TiCoGe (P-62m) by WC -> net moment 0.09 μB/atom
NaCrS2 (P-3m1), (11-20) surface, 3.5 Å film by PBEsol -> net moment 0.75 μB/atom
VNbO4 (I41md) by PBE -> net moment 0.33 μB/atom
FeRh (iron rhodium), (110) thin film, ca. 8 Å thick by PBE -> net moment 2.07 μB/atom
(11-20) Fe$_{3}$Ge$_{2}$ surface (P-6m2), film thickness 3.9 Å by r²SCAN -> net moment 1.50 μB/atom
FeGa$_{3}$ (iron trigallide) (P4$_{2}$/mnm), (001) surface, film thickness 6.5 Å by PBEsol -> net moment 0.25 μB/atom
(110) CoNiSi$_{2}$ surface (Pmm2), film thickness 4.3 Å by PBE -> net moment 0.00 μB/atom
CoAgCu2 (P4/mmm) by PBE -> net moment 0.42 μB/atom
TiNbO$_{4}$ (I-4m2) by PBE -> net moment 0.11 μB/atom
MgMnZn$_{2}$Cl$_{8}$, 2D form by PBEsol -> net moment 0.42 μB/atom
Mn$_{2}$Fe$_{3}$ (Immm) by PBE (remark: doubtful) -> net moment 0.37 μB/atom
(001) MnCoSi surface (Pnma), film thickness 10.2 Å by PBEsol -> net moment 1.20 μB/atom
(10-10) MnZnSe$_{2}$ surface (P-3m1), film thickness 13.0 Å by PBEsol -> net moment 1.20 μB/atom
MnPtSe$_{4}$, 2D form by LDA -> net moment 0.50 μB/atom
NdMn$_{6}$Si$_{6}$ (P6/mmm) by PBE (remark: doubtful) -> net moment 0.52 μB/atom
VSe$_{2}$ (vanadium(IV) selenide) (P-3m1), 2D form, 4-layer-thick film by r²SCAN (remark: not the ground state) -> net moment 0.34 μB/atom
MnBi$_{2}$S$_{4}$ (R-3m), 2D form, number of layers: 1 by WC -> net moment 0.71 μB/atom
Mn2NiZn (P4/mmm), (110) surface, 4.1 Å film by PBEsol -> net moment 2.06 μB/atom
(010) NbMnP surface (Pnma), film thickness 5.4 Å by r²SCAN -> net moment 0.99 μB/atom
Co, (0001) film, about 14 Å thick, with Ir for the outermost Co by LDA (VWN) -> net moment 1.20 μB/atom
(110) alpha-elemental iron surface, film thickness 17.7 Å by PBE -> net moment 2.28 μB/atom
(110) V$_{2}$RuFe surface (P4/mmm), film thickness 8.3 Å by PBE -> net moment 0.12 μB/atom
CsMn$_{2}$P$_{2}$ (I4/mmm) by LDA -> net moment 0.69 μB/atom
HfMoWTiO$_{8}$ (Pmmm) by PBE -> net moment 0.22 μB/atom